trigonal HfTi4VN6 (P3m1, No. 156) by DFT (PBEsol) -> formation energy from the elements -1.77 eV/atom
monoclinic Hg4S2SeTe (Cm, No. 8) by DFT (PBEsol) -> formation energy from the elements -0.09 eV/atom